Simulation summary

IrRuO3 in Pm-3m, no. 221 by r²SCAN (remark: doubtful: two programs disagree under PBEsol) -> maximum local spin moment 2.532 μ_B
TaCoPtAl in F-43m, no. 216 by WC -> DOS within ~0.2 eV of E_F 0.856 states/eV per atom, average electron speed at the Fermi level 2.576 10⁵ m/s, electron spin polarization in an energy window around E_F -49.73 %, maximum local spin moment 1.122 μ_B